Calculated properties

Calculations on YP(100) on a cubic TaN(100) substrate with r2SCAN+rVV10 yield a work of separation of 1.46 J/m², a shortest distance across of 2.42 Å and a contact potential of 0.929 eV. Calculations on I4/mmm Ba4As2O(001) on Fm-3m MgS(100) with r2SCAN+rVV10 yield a work of separation of 0.590 J/m², a shortest distance across of 2.75 Å and an interface dipole of -2.02 eV. Calculations on Ir4Si5(001) on a rock-salt NbN(100) substrate with r2SCAN+rVV10 yield a work of separation of 2.36 J/m², a shortest distance across of 1.75 Å and a contact potential of 1.34 eV. Calculations on Nb(110) on a PtGe2(010) substrate with r2SCAN+rVV10 yield a work of separation of 3.37 J/m², a shortest distance across of 2.57 Å and a contact potential of 0.0504 eV. Calculations on NbSe2(0001) on an AlSb(110) substrate with r2SCAN+rVV10 (remark: this method failed a lab check: work of separation) yield a work of separation of 0.563 J/m². With r2SCAN+rVV10, we obtain for TiO2(100) (P42/mnm) on a GeSe(100) substrate a work of separation of 0.305 J/m², a shortest distance across of 2.80 Å and an interface dipole of 0.785 eV. Calculations on Sn(100) on a Ge2Sb2Te5(0001) substrate with r2SCAN+rVV10 (remark: this method failed a lab check: work of separation) yield a work of separation of 0.447 J/m². With r2SCAN+rVV10, we obtain for OsAl2(001) on a BaS(100) substrate a work of separation of 0.827 J/m², a shortest distance across of 2.49 Å and an interface dipole of 1.49 eV. Calculations on R-3m Bi4Se3(0001) on R-3 Y6WO12(10-11) with r2SCAN+rVV10 (remark: this method failed a lab check: work of separation) yield a work of separation of 0.457 J/m². Calculations on Ta2Ni(211) on a cubic TaN(100) substrate with r2SCAN+rVV10 yield a work of separation of 3.50 J/m², a shortest distance across of 2.05 Å and a contact potential of 1.46 eV. With r2SCAN+rVV10, we obtain for P-3c1 Mg4Nb2O9(0001) on R-3c Ga2O3(0001) a work of separation of 2.96 J/m², a shortest distance across of 2.06 Å and an interface dipole of -2.86 eV. Calculations on GdAlO3(001) on an InAs(110) substrate with r2SCAN+rVV10 yield a work of separation of 0.872 J/m², a shortest distance across of 2.16 Å and an interface dipole of -0.240 eV. Calculations on P-6m2 MoP(10-11) on F-43m VFeSb(110) with r2SCAN+rVV10 (remark: this method failed a lab check: work of separation) yield a work of separation of 3.50 J/m². Calculations on C2/m NbTe2(10-1) on F-43m CdSe(110) with r2SCAN+rVV10 (remark: this method failed a lab check: work of separation) yield a work of separation of 0.153 J/m². Calculations on Rb2TeCl6(100) on an AgTaF6(001) substrate with r2SCAN+rVV10 yield a work of separation of 0.432 J/m², a shortest distance across of 2.40 Å and an interface dipole of -0.461 eV. With r2SCAN+rVV10, we obtain for cubic LaAlO3(110) on a CdZnTe2(100) [zincblende (110)] substrate a work of separation of 0.412 J/m², a shortest distance across of 2.24 Å and an interface dipole of -0.665 eV. Calculations on SrHCl(001) on a Ba2NF(10-14) substrate with r2SCAN+rVV10 yield a work of separation of 0.387 J/m², a shortest distance across of 3.19 Å and an interface dipole of 0.161 eV. Calculations on R-3m BaTiF6(11-20) on P-3m1 HfS2(0001) with r2SCAN+rVV10 yield a work of separation of 0.201 J/m², a shortest distance across of 2.90 Å and an interface dipole of 0.0638 eV. With r2SCAN+rVV10, we obtain for P-4m2 InGaP2(100) [zincblende (110)] on P-3m1 HfS2(0001) a work of separation of 0.245 J/m², a shortest distance across of 3.16 Å and an interface dipole of -0.249 eV. Calculations on Pm-3n V3Ge(100) on I-43d Bi4Si3O12(100) with r2SCAN+rVV10 (remark: this method failed a lab check: work of separation) yield a work of separation of 2.63 J/m². Calculations on YScO3(001) on a CuGaSe2(110) substrate, fit 2 with r2SCAN+rVV10 yield a work of separation of 1.26 J/m², a shortest distance across of 1.87 Å and an interface dipole of -0.776 eV. With r2SCAN+rVV10, we obtain for K2PtCl4(111) on a Si(110) substrate, fit 3 a work of separation of 0.579 J/m², a shortest distance across of 2.17 Å and an interface dipole of -1.00 eV. With r2SCAN+rVV10, we obtain for P63/mmc Ti2AlC(0001) on F-43m InSb(111)A (remark: this method failed a lab check: work of separation) a work of separation of 3.09 J/m². Calculations on P63/mmc MoSe2(0001) on P-3m1 SnS2(0001) with r2SCAN+rVV10 yield a work of separation of 0.275 J/m², a shortest distance across of 3.50 Å and an interface dipole of -0.0724 eV. Calculations on GaP(110) on a Bi2Te3(0001) substrate, fit 2 with r2SCAN+rVV10 yield a work of separation of 0.287 J/m², a shortest distance across of 3.22 Å and an interface dipole of 0.306 eV. Calculations on hexagonal C(0001) on a W2B(211) substrate with r2SCAN+rVV10 yield a work of separation of 0.475 J/m², a shortest distance across of 2.34 Å and a contact potential of -0.613 eV. With r2SCAN+rVV10, we obtain for C2/m TaSb2(10-1) on Fm-3m Rb2O(100) (remark: this method failed a lab check: work of separation) a work of separation of 0.598 J/m². With r2SCAN+rVV10, we obtain for Ge(110) on a ThO2(110) substrate, fit 2 a work of separation of 1.22 J/m², a shortest distance across of 1.95 Å and an interface dipole of 3.18 eV. With r2SCAN+rVV10, we obtain for AlGaAs2(001) [zincblende (100)] on an YN(100) substrate a work of separation of 1.19 J/m², a shortest distance across of 1.97 Å and an interface dipole of 1.95 eV. Calculations on KErTe2(10-14) on a BaSnO3(100) substrate with r2SCAN+rVV10 yield a work of separation of 1.29 J/m², a shortest distance across of 2.25 Å and an interface dipole of 1.04 eV. Calculations on R-3 La4Ti3O12(0001) on R3m MoS2(0001) with r2SCAN+rVV10 yield a work of separation of 0.518 J/m², a shortest distance across of 3.15 Å and an interface dipole of -0.365 eV. Calculations on trigonal Si3N4(10-10) on a KAuO2(001) substrate with r2SCAN+rVV10 yield a work of separation of 1.47 J/m², a shortest distance across of 1.60 Å and an interface dipole of 4.03 eV.